Simulation summary

Formula & Symmetry & System & Theory & Remark & Result \\
\hline
GeSiY & I4̄m2 & m/n superlattice, m = 1, n = 1 & HSE & - & E_form -0.55 eV per atom \\
silicon phosphide & - & two-dimensional structure, 2L, parallel orientation, P eclipsing P & DFT-LDA & - & bilayer binding energy 0.072 J m-2 \\
AuPt₂Sr₄Zn & P6̄m2 & - & r²SCAN & - & ρ_calc 6.042 g/cm3; average nearest-neighbour interatomic distance 2.934 Å; a-axis lattice constant 4.541 Å; cell length c 15.44 Å; mean interatomic distance between strontium and its 6 nearest neighbouring atoms 3.245 Å \\
AlSbSi & P3m1 & - & HSE & - & E_form -0.05 eV per atom \\
Ta5Nb5Ru2 & P2/m & 1 + 1 superlattice & GGA-PBEsol & - & E_form -0.19 eV per atom \\
ordered AlSb₀.₅As₀.₅ & Cmmm & m/n superlattice, m = 3, n = 3 & GGA-PBEsol & - & median photon energy hν for optical transitions 3.734 eV \\
ordered InBr₀.₅Cl₀.₅ & Pmmm & m/n superlattice, m = 3, n = 3 & HISS & - & volume per atom 35.0 Å3/atom \\
CoRu₂Sb & P4/mmm & - & PET-OMat-S (machine-learned potential) & not the ground state & polycrystalline shear modulus in the Voigt-Reuss-Hill approximation 70.41 GPa; VRH-averaged elastic modulus E 187.4 GPa; stiffness matrix element C11 301.8 GPa; stiffness matrix element C12 81.71 GPa; stiffness matrix element C13 161.7 GPa; stiffness matrix element C33 250.2 GPa \\
CoNi2InSb & P-6m2 & - & GAM & - & mean density of states in a window of roughly ±0.4 eV centred on E_F 0.839 states/eV per atom \\
Te₄VZr & P3̄m1 & m/n superlattice, m = 2, n = 2 & BEEF-vdW & - & mean density of states in a window of roughly ±0.4 eV centred on E_F 0.641 states/eV per atom; DOS spin polarization near E_F 52.97 %; highest spin moment of any atom 1.541 μ_B \\
Mg₂O₆TiZr & R3 & m/n superlattice, m = 1, n = 1 & PBEsol+DMFT & - & largest lasting magnetic moment of any d shell in the paramagnetic regime 0.000 μ_B; largest instantaneous d-shell moment m_inst 1.158 μ_B \\
Ir₂Sb₂TaY & Pmn2₁ & - & GGA-PBEsol & - & volume per atom 21.1 Å3/atom \\